- orthorhombic MgHg2Se3 (Imm2, No. 44), temperature: 300, doping: 20: r²SCAN's bands with HSE06's correction to the gap (with spin-orbit coupling) calculated CBM − VBM energy difference with spin-orbit interaction (negative for overlap) 0.89 eV
- tetragonal In2GeS (I-42d, No. 122), temperature: 300, doping: 20: r2SCAN meta-GGA calculated CBM − VBM energy difference with spin-orbit interaction (negative for overlap) 0.32 eV
- BeGeAs2 (I-42d), temperature: 300, doping: 20: r²SCAN's bands with HSE06's correction to the gap (with spin-orbit coupling) calculated CBM − VBM energy difference with spin-orbit interaction (negative for overlap) 1.18 eV
- orthorhombic CsYHgTe3 (Cmcm, No. 63), temperature: 300, doping: 20: r²SCAN's bands with HSE06's correction to the gap (with spin-orbit coupling) calculated CBM − VBM energy difference with spin-orbit interaction (negative for overlap) 1.53 eV